Within optB88-vdW//rev-vdW-DF2, the (112) surface of V-Al compound VAl3 (#139) (axes: 3.8 × 3.8 × 8.3 Å) (remark: not checked against measurements) is found to have a work function Φ of 4.51 eV.
the reaction CHNH2* → CNH2* + H* on Si-terminated PtSi(011) (axes b < a < c) was studied in r2SCAN+rVV10//rev-vdW-DF2 (remark: not checked against measurements; the surface itself rearranges), where its surface reaction energy ΔE, each adsorbate in its own cell equals 0.29 eV.